We ran DFT (PBEsol) on Pd5AuBi in P4/mmm and found that its elastic constant C33 is 193.1 GPa, its elastic constant C44 is 54.81 GPa, its Poisson's ratio (Hill average) is 0.376, its longitudinal speed of sound in a polycrystal is 4.033 km/s, its transverse speed of sound in a polycrystal is 1.801 km/s and its elastic Debye temperature is 234.2 K.
We ran DFT (PBEsol) on LuZnGe in P6<sub>3</sub>/mmc, No. 194 (at the lattice parameters of LaZnGe) and found that its elastic constant C33 is 67.53 GPa, its elastic constant C44 is 22.49 GPa, its Poisson's ratio (Hill average) is 0.186, its longitudinal speed of sound in a polycrystal is 3.201 km/s, its transverse speed of sound in a polycrystal is 1.989 km/s and its elastic Debye temperature is 231.8 K.
We ran DFT (PBEsol) on Rb<sub>2</sub>CaMgAs<sub>2</sub> in P-4m2, No. 115 and found that its elastic constant C33 is 37.56 GPa, its elastic constant C44 is 9.76 GPa, its Poisson's ratio (Hill average) is 0.255, its longitudinal speed of sound in a polycrystal is 3.585 km/s, its transverse speed of sound in a polycrystal is 2.055 km/s and its elastic Debye temperature is 216.6 K.
We ran DFT (r2SCAN) on AcOH in R-3m, No. 166 and found that its elastic constant C33 is 120.3 GPa, its elastic constant C44 is 36.61 GPa, its Poisson's ratio (Hill average) is 0.274, its longitudinal speed of sound in a polycrystal is 4.205 km/s, its transverse speed of sound in a polycrystal is 2.347 km/s and its elastic Debye temperature is 298.6 K.
When BaIrRhP<sub>2</sub> in I-4m2, No. 119 is calculated with DFT (PBEsol), the elastic constant C33 is 126.0 GPa, the elastic constant C44 is 36.12 GPa, the Poisson's ratio (Hill average) is 0.274, the longitudinal speed of sound in a polycrystal is 4.607 km/s, the transverse speed of sound in a polycrystal is 2.572 km/s and the elastic Debye temperature is 318.0 K.
We ran DFT (r2SCAN) on hexagonal nickel nitride and found that its elastic constant C33 is 311.2 GPa, its elastic constant C44 is 94.39 GPa, its Poisson's ratio (Hill average) is 0.339, its longitudinal speed of sound in a polycrystal is 6.321 km/s, its transverse speed of sound in a polycrystal is 3.122 km/s and its elastic Debye temperature is 490.9 K.
When ScVSb in I4/mmm is calculated with DFT (PBEsol), the elastic constant C33 is 202.3 GPa, the elastic constant C44 is 53.00 GPa, the Poisson's ratio (Hill average) is 0.284, the longitudinal speed of sound in a polycrystal is 5.408 km/s, the transverse speed of sound in a polycrystal is 2.968 km/s and the elastic Debye temperature is 369.9 K.
When Y<sub>4</sub>Ni<sub>2</sub>ZnGa in R-3m, No. 166 is calculated with DFT (PBEsol), the elastic constant C33 is 129.1 GPa, the elastic constant C44 is 33.24 GPa, the Poisson's ratio (Hill average) is 0.316, the longitudinal speed of sound in a polycrystal is 4.511 km/s, the transverse speed of sound in a polycrystal is 2.342 km/s and the elastic Debye temperature is 286.2 K.
When ordered SnS<sub>1.5</sub>Te<sub>0.5</sub> in P3m1, No. 156 is calculated with r2SCAN+D3(BJ), the elastic constant C33 is 28.23 GPa, the elastic constant C44 is 7.91 GPa and the Poisson's ratio (Hill average) is 0.292.
We ran DFT (PBEsol) on HfRu<sub>4</sub>Zn<sub>2</sub>Ge in P4/mmm, No. 123 and found that its elastic constant C33 is 314.8 GPa, its elastic constant C44 is 122.7 GPa, its Poisson's ratio (Hill average) is 0.307, its longitudinal speed of sound in a polycrystal is 5.482 km/s, its transverse speed of sound in a polycrystal is 2.893 km/s and its elastic Debye temperature is 399.2 K.
We ran DFT (r2SCAN) on Nb<sub>2</sub>Ti<sub>3</sub>V<sub>4</sub> in P-3m1, No. 164 and found that its elastic constant C33 is 207.5 GPa, its elastic constant C44 is 38.06 GPa, its Poisson's ratio (Hill average) is 0.360, its longitudinal speed of sound in a polycrystal is 5.821 km/s, its transverse speed of sound in a polycrystal is 2.723 km/s and its elastic Debye temperature is 365.3 K.
We ran DFT (PBEsol) on V<sub>2</sub>GaSi in P6<sub>3</sub>/mmc, No. 194 and found that its elastic constant C33 is 191.5 GPa, its elastic constant C44 is 133.4 GPa, its Poisson's ratio (Hill average) is 0.325, its longitudinal speed of sound in a polycrystal is 6.080 km/s, its transverse speed of sound in a polycrystal is 3.095 km/s and its elastic Debye temperature is 421.7 K.
We ran DFT (PBEsol) on BaPbCoGe<sub>2</sub> in I4mm, No. 107 and found that its elastic constant C33 is 123.8 GPa, its elastic constant C44 is 34.51 GPa, its Poisson's ratio (Hill average) is 0.276, its longitudinal speed of sound in a polycrystal is 3.906 km/s, its transverse speed of sound in a polycrystal is 2.173 km/s and its elastic Debye temperature is 257.9 K.
We ran rVV10 on TaPtSSe<sub>3</sub> in P3m1, No. 156 and found that its elastic constant C33 is 39.31 GPa, its elastic constant C44 is 12.86 GPa and its Poisson's ratio (Hill average) is 0.273.
When KCdCl<sub>2</sub>Br in P4/mmm, No. 123 is calculated with hybrid DFT (HSE06), the elastic constant C33 is 52.19 GPa, the elastic constant C44 is 9.40 GPa, the Poisson's ratio (Hill average) is 0.317, the longitudinal speed of sound in a polycrystal is 3.803 km/s, the transverse speed of sound in a polycrystal is 1.968 km/s and the elastic Debye temperature is 210.9 K.
We ran DFT (r2SCAN) on LuZrSbO<sub>6</sub> in P312, No. 149 and found that its elastic constant C33 is 181.1 GPa, its elastic constant C44 is 91.12 GPa, its Poisson's ratio (Hill average) is 0.289, its longitudinal speed of sound in a polycrystal is 6.245 km/s, its transverse speed of sound in a polycrystal is 3.401 km/s and its elastic Debye temperature is 480.4 K.